Ti2SiC (space group P6_3/mmc, No. 194), dilute-limit P incorporation by r2SCAN → E_sol(P_C) 0.19 eV, enthalpy of solution of P substituting for C at the solubility limit 1.75 eV, misfit volume of substitutional phosphorus on the carbon sublattice 10.8 Å^3
TiV2C2 (space group Immm, No. 71), dilute-limit P incorporation by r2SCAN → E_sol(P_C) 0.58 eV, enthalpy of solution of P substituting for C at the solubility limit 2.99 eV, misfit volume of substitutional phosphorus on the carbon sublattice 10.1 Å^3
V5Ga2C3 (space group R-3m, No. 166), dilute-limit P incorporation by r2SCAN → E_sol(P_C) 1.60 eV, enthalpy of solution of P substituting for C at the solubility limit 2.58 eV, misfit volume of substitutional phosphorus on the carbon sublattice 10.2 Å^3
δ-WC, dilute-limit P incorporation by r2SCAN → E_sol(P_C) 0.64 eV, enthalpy of solution of P substituting for C at the solubility limit 1.49 eV, misfit volume of substitutional phosphorus on the carbon sublattice 8.3 Å^3
ordered Ta0.5Nb2.5C2 (space group C2/m, No. 12), dilute-limit P incorporation by r2SCAN → E_sol(P_C) 0.23 eV, enthalpy of solution of P substituting for C at the solubility limit 2.44 eV, misfit volume of substitutional phosphorus on the carbon sublattice 9.4 Å^3
Zr2TaC3 (space group I4/mmm, No. 139), dilute-limit P incorporation by r2SCAN → E_sol(P_C) -0.37 eV, enthalpy of solution of P substituting for C at the solubility limit 1.71 eV, misfit volume of substitutional phosphorus on the carbon sublattice 10.3 Å^3